r2SCAN+rVV10 predicts that anatase TiO2 co-doped with 1 Sc and 1 V on Ti sites per 16 formula units (lowest arrangement found, stress-free, space group P1) (remark: not checked against measurements) has a shortest cell length of 3.782 angstrom, a middle lattice parameter of 3.796 angstrom, a length of the longest unit-cell vector of 9.522 angstrom, a V/Z of 34.18 Å³ and a Δr_max from ideal atomic positions of 0.23 angstrom.